Simulation summary

According to DFT (r2SCAN), MoZr3Nb2N6 (P-6m2) (on the lattice of HfZr3Nb2N6) has a mean nearest-neighbor separation of 2.238 Å and a ⟨d⟩ from the Mo site to its 6 NNs of 2.202 Å.